Q: What does RPBE give for hexagonal NW in #186 (starting from the P63mc structure)?
A: The N(E) within ~0.4 eV of E$_{F}$ is 0.385 states/eV per atom.

Task: estimate the DFT (PBEsol) result for orthorhombic P$_{2}$Zr in #62 (-1.5% axial strain in the [010] direction).
Answer: elastic strain energy 2.243 meV atom⁻¹ and stress along the uniaxial loading direction (positive for tension) -2.999 GPa